Computed values

[DFT-PBEsol] SnGeO4 in Cmmm: ΔEf = -1.7 eV atom⁻¹
[DFT-r2SCAN] GaAl4P4As in R3m: ΔEf = -0.7 eV atom⁻¹
[optB88-vdW] rhombohedral Bi₃S₄ in R-3m, #166: ΔEf = -0.4 eV atom⁻¹
[DFT-HSE06] trigonal Fe₆O in P-31m, #162: ΔEf = -0.3 eV atom⁻¹
[MS1] LiLuPtGe in F-43m: ΔEf = -0.9 eV atom⁻¹
[SCAN] cubic Ti₃InN in Pm-3m, #221 (remark: doubtful: it includes the strain energy of another functional's geometry): ΔEf = -1.0 eV atom⁻¹
[DFT-r2SCAN] rock-salt InAs in Fm-3m: ΔEf = -0.2 eV atom⁻¹ [measured: InAs (F-43m): formation enthalpy = -58.6 kJ/mol, or -0.304 eV/atom (298 K)]
[PET-OMat-S (machine-learned potential)] rhombohedral CdAlSbSe in R3m, #160: ΔEf = -0.4 eV atom⁻¹
[MACE-MPA-0 (machine-learned potential)] monoclinic Ba₂Hf₂ZrO₈ in C2/m, #12: ΔEf = -3.5 eV atom⁻¹
[DFT-PBEsol] trigonal Lu₃PBi₂ in P-3m1, #164: ΔEf = -1.0 eV atom⁻¹
[SevenNet-0 (machine-learned potential)] orthorhombic Hf₃Si in Cmcm, #63: ΔEf = -0.3 eV atom⁻¹
[DFT-PBEsol] orthorhombic NiAuSn₈ in C222, #21: ΔEf = -0.2 eV atom⁻¹
[PET-OMat-S (machine-learned potential)] Pd5Ni2Sb in I4/mmm: ΔEf = -0.2 eV atom⁻¹
[DFT-HSE06] tetragonal ZrNiZnSi₂ in I-4m2, #119: ΔEf = -0.6 eV atom⁻¹
[MS-B86bl] cubic MgZrPdAg in F-43m, #216: ΔEf = -0.5 eV atom⁻¹
[r2SCAN+D3(BJ)] tetragonal VCu₈ in I4/mmm, #139 (remark: not the ground state): ΔEf = 0.1 eV atom⁻¹
[r2SCAN+D3(BJ)] Sr2CaSn3O9 in Pm (remark: doubtful: it includes the strain energy of another functional's geometry): ΔEf = -2.5 eV atom⁻¹
[DFT-r2SCAN] Mg2ZnSn3O6 in Cm: ΔEf = -1.8 eV atom⁻¹
[DFT-PBEsol] rhombohedral La₂Pd in R-3m, #166: ΔEf = -0.4 eV atom⁻¹
[DFT-PBEsol] trigonal In₂NiAu₃Sn₃ in P3m1, #156: ΔEf = -0.1 eV atom⁻¹
[DFT-PBEsol] orthorhombic AlPb₂NbO₆ in Amm2, #38: ΔEf = -2.2 eV atom⁻¹
[DFT (LDA)] trigonal Mn₂GeBr₆ in P-31m, #162, P-31m order with 33% unlike pairs (remark: doubtful: it includes the strain energy of another functional's geometry): ΔEf = -0.8 eV atom⁻¹
[DFT-r2SCAN] Sc5Pt4Li in P4/mmm: ΔEf = -1.1 eV atom⁻¹
[DFT-PBEsol] hexagonal MnCoGe in P6₃/mmc, #194: ΔEf = -0.2 eV atom⁻¹